DFT results

monoclinic Sr2ZrRuO6 (space group C2/m)
functional: LDA (VWN)
magnetic moment per atom: 0.20 μB per atom

orthorhombic MgNbPBr (space group Pmm2)
functional: DFT-PBE
DOS within ~0.2 eV of EF: 0.610 states/eV per atom
⟨vF⟩: 3.605 10⁵ m/s

tetragonal NaBr2Cl (space group P4/mmm)
functional: PET-MAD-S 1.6 (machine-learned potential)
lowest zone-centre optic mode frequency (negative when imaginary): 22.88 1/cm

trigonal PtPd2NiSi2 (space group P3m1)
functional: DFT-PBEsol
ρ_calc: 10.25 g/cc
average nearest-neighbor distance ⟨dNN⟩: 2.390 Å
cell parameter a: 3.928 Å
c lattice constant: 6.337 Å
average distance from the Pt site to its 11 nearest neighbors: 2.738 Å

trigonal Al4TeSe2S (space group P3m1)
functional: PBE+D3(BJ)
remark: without LO-TO splitting
highest Γ-point phonon frequency: 461 1/cm

orthorhombic Sc2YN3 (space group Immm)
functional: DFT-PBE
ρ_calc: 4.838 g/cc
average nearest-neighbor distance ⟨dNN⟩: 2.280 Å
cell parameter a: 3.283 Å
b-axis lattice constant: 4.676 Å
c lattice constant: 9.874 Å
average distance from the Y site to its 6 nearest neighbors: 2.371 Å

cubic BeNi (space group Pm-3m)
functional: DFT-PBEsol
cell parameter a: 2.583 Å
ρ_calc: 6.522 g/cc
average nearest-neighbor distance ⟨dNN⟩: 2.237 Å
experimental value: a = 2.626 Å (CsCl type (B2)), density = 6.25 g/cm³ (B2)

hexagonal In2AsBr (space group P-6m2)
functional: DFT (LDA)
remark: doubtful: the gap is so narrow that the bands may be inverted
electron effective mass m*: 0.47 m₀